clean Al(111), Ge atom (in GeH3; bonded to 3 H, and to Al of the surface) of the adsorbed product of the step GeH4 → GeH3* + H*, at a coverage of 0.91/nm² by r2SCAN+rVV10 (remark: the product may have lower forms) → bond length Ge-H 1.54 Å, bond length Ge-Al (to the surface) 2.52 Å, height above the adsorbate-free surface's top heavy atom 2.8 Å